Simulation summary

AM05 gives the zirconium dioxide(010) surface [Pnma] (5.1 Å film) an ionization potential of 5.57 eV. PBE gives BaPb2Ti3O9 [P3m1] an electron effective mass of 1.57 m_e. PBEsol gives GeNiPd [P4/nmm] a density of states within about 0.4 eV of the Fermi level of 0.208 states/eV per atom. PBEsol predicts that the B1 zirconium mononitride(110) surface (19.3 Å film) has a work function of 2.86 eV. Measurements on ZrN (Fm-3m) find a work function of 3.9 eV. PBE+D3(BJ) gives a two-dimensional crystal of AsB3GaN3 [Cm] (1 layer) a mean distance to the nearest neighbour of 1.568 Å, a height between the outermost atoms of 3.703 Å, a lattice constant a of 2.845 Å and a lattice constant b of 5.088 Å. GFN1-xTB (tight binding) gives β-tin silicon [I41/amd] a density of states within about 0.4 eV of the Fermi level of 0.531 states/eV per atom. r²SCAN predicts that GaInS3 [C2/m] has an electron effective mass of 0.15 m_e. PBEsol predicts that the rocksalt cesium chloride(001) surface [Fm-3m] (13.8 Å film) has a mean distance to the nearest neighbour of 3.411 Å, a distance between the film's outermost nuclei of 10.31 Å and a shortest distance between two atoms of 3.407 Å. PBEsol gives neutral Sn_S in a sheet of HfS2Se2Sn (36-atom cell, from the pure elements) a formation energy of 1.10 eV. PBE0@PBE gives the cristobalite-type aluminium phosphate(100) surface [I-4] (10.2 Å film) a calculated band gap of 6.42 eV. As measured, bulk AlPO4 (phase not stated) has an optical gap of 8.1 eV. rev-vdW-DF2 predicts that Ga2NbTi [Pmmm] has a formation energy of -0.38 eV/atom. PBE gives the (0001) surface of β-Ge3N4 [P63/m] (7.7 Å film) an electron affinity of 5.06 eV.